Boltzmann equation in r2SCAN+rVV10 gives SiS2 (space group P21/c) a coherence fraction κC/(κP + κC) at 300 K from r2SCAN BTE calculations of 1.99 %, a κph anisotropy ratio (max/min, 300 K, r2SCAN-BTE) of 6.52, a worst-direction phonon thermal conductivity kph at 300 K (Boltzmann transport, r2SCAN) of 1.24 W/m-K, a mean ratio of phonon line width to phonon frequency at 300 K (DFT-BTE, r2SCAN) of 0.78 % and a direction-averaged lattice contribution to the thermal conductivity at 300 K from Boltzmann transport theory at the r2SCAN level of 4.74 W/m-K.